Calculated properties

Calculations on the point defect O$_\text{N}$ (site 2 of 2) in Hf$_{5}$N$_{6}$Zr in C2/m, #12 (O doping level: 16.7%) with DFT (PBE) yield a density of states within about 0.4 eV of the Fermi level of 0.322 states/eV per atom.

With optB88-vdW, we obtain for a two-dimensional crystal of PtSSe in P2$_{1}$/m, #11 (1-layer) an ionization energy of 6.05 eV.

Calculations on an As$_{2}$GaIn$_{2}$Sb(11$\bar{2}$0) slab in P3m1, #156 (8.8 Å thick layer) with MACE-MPA-0 (machine-learned potential) yield a surface energy of 0.36 J/m2.

Calculations on Cl$_{2}$FeH$_{4}$O$_{2}$ in C2/m, #12 with PW91 yield a calculated widest gap near the Fermi level of 0.783 eV and a calculated gap between filled and empty levels of 0.186 eV.